{"formula": "orthorhombic ordered CsLi2P0.5Sb0.5", "sg": "Pmm2", "xc": "DFT (PBEsol)", "Debye temperature from elastic constants [K]": 197.1, "mh* (harmonic average over directions) [m_0]": 0.384}
{"formula": "HfZrCo2As2", "sg": "P-4m2", "xc": "PBEsol+U", "Debye temperature from elastic constants [K]": 413.7}
{"formula": "monoclinic Ge2P3N", "sg": "P21", "xc": "PET-OMAD-S (machine-learned potential)", "Debye temperature from elastic constants [K]": 398.6}
{"formula": "MgBiO3", "sg": "R-3", "xc": "DFT (PBEsol)", "Debye temperature from elastic constants [K]": 430.5}
{"formula": "monoclinic Ca2SiSe5", "sg": "Cm", "xc": "DFT (PBEsol)", "Debye temperature from elastic constants [K]": 183.4}
{"formula": "monoclinic GaInSc4N6", "sg": "P2/m", "xc": "DFT (PBEsol)", "Debye temperature from elastic constants [K]": 688.0}
{"formula": "Nb2ZnGa5", "sg": "Cmmm", "xc": "DFT (PBEsol)", "Debye temperature from elastic constants [K]": 465.2}
{"formula": "orthorhombic Nb5Cu", "sg": "Cmmm", "xc": "r2SCAN meta-GGA", "Debye temperature from elastic constants [K]": 297.2}
{"formula": "orthorhombic CdSnAsBi", "sg": "I212121", "xc": "DFT (PBEsol)", "Debye temperature from elastic constants [K]": 161.0}
{"formula": "trigonal TiGe2O6", "sg": "P-31m", "xc": "DFT (PBEsol)", "Debye temperature from elastic constants [K]": 776.2}
{"formula": "tetragonal RbCsS", "sg": "P42/mmc", "xc": "GAM", "Debye temperature from elastic constants [K]": 113.3}
{"formula": "Sr2CaSe3", "sg": "P-3m1", "xc": "DFT (PBEsol)", "Debye temperature from elastic constants [K]": 284.8}
{"formula": "orthorhombic Al2Ga4N3P3", "sg": "C222", "xc": "DFT (PBEsol)", "Debye temperature from elastic constants [K]": 520.7}
{"formula": "tetragonal AgCa2Ba", "sg": "P4/mmm", "xc": "DFT (PBEsol)", "Debye temperature from elastic constants [K]": 171.4}
{"formula": "hexagonal close-packed barium", "case": "relaxed from Cmcm", "measured": "Ba (bcc, Im-3m): Debye temperature 110 K", "xc": "PET-OMAD-S (machine-learned potential)", "Debye temperature from elastic constants [K]": 89.76}
{"formula": "Be2CdSSe2", "sg": "Cmc21", "xc": "PBE0", "Debye temperature from elastic constants [K]": 362.6}
{"formula": "B2PAs", "sg": "I-42d", "xc": "DFT (PBEsol)", "Debye temperature from elastic constants [K]": 824.2}
{"formula": "monoclinic PbSrBa2Se4", "sg": "P2/m", "xc": "DFT (PBEsol)", "Debye temperature from elastic constants [K]": 215.2}
{"formula": "Cu2Ag5", "sg": "C2/m", "xc": "DFT (PBEsol)", "Debye temperature from elastic constants [K]": 241.0}
{"formula": "monoclinic AlCa2F8", "sg": "C2/m", "xc": "HSE06 hybrid DFT", "Debye temperature from elastic constants [K]": 424.1}
{"formula": "orthorhombic CdCu2SiS2Te2", "sg": "Fmm2", "xc": "DFT (PBEsol)", "Debye temperature from elastic constants [K]": 250.1}
{"formula": "trigonal Mg2Cu2Sr3P4", "sg": "P-3m1", "xc": "HSE06 hybrid DFT", "Debye temperature from elastic constants [K]": 408.0}
{"formula": "tetragonal InCu2Mg", "sg": "P4/mmm", "xc": "HSE06 hybrid DFT", "Debye temperature from elastic constants [K]": 291.1}
{"formula": "CsK2InCl6", "sg": "R-3", "xc": "DFT (PBEsol)", "Debye temperature from elastic constants [K]": 154.8}
{"formula": "monoclinic NbIn6SbTe4", "sg": "C2/m", "xc": "DFT (PBEsol)", "Debye temperature from elastic constants [K]": 158.1}
{"formula": "hexagonal ordered Cs0.5Rb0.5LaO2", "sg": "P-6m2", "xc": "DFT (PBEsol)", "Debye temperature from elastic constants [K]": 287.0}
{"formula": "tetragonal SnAgY2", "sg": "P4/mmm", "xc": "DFT (PBEsol)", "Debye temperature from elastic constants [K]": 219.2}
{"formula": "trigonal ZrLaPO6", "sg": "P312", "xc": "DFT (PBEsol)", "Debye temperature from elastic constants [K]": 487.3}
{"formula": "tetragonal BiSrBaF", "sg": "P4/nmm", "xc": "PBEsol+D3", "Debye temperature from elastic constants [K]": 161.3}
{"formula": "hexagonal CaNaP", "sg": "P-62m", "xc": "DFT (PBEsol)", "Debye temperature from elastic constants [K]": 440.6}
{"formula": "orthorhombic AlTa5", "sg": "Cmmm", "xc": "DFT (PBEsol)", "Debye temperature from elastic constants [K]": 266.4}
{"formula": "rhombohedral ordered ScGe0.5Sn0.5O3", "sg": "R3", "xc": "DFT (PBEsol)", "Debye temperature from elastic constants [K]": 459.5}